Calculated properties

Crystal  System  Theory  net spin magnetisation per cell [Bohr magnetons]  Largest on-site spin moment [Bohr magnetons]
HfVS2Se2  v_V^0 defect in a sheet, supercell size: 36 atoms  HSE12  3.493  1.671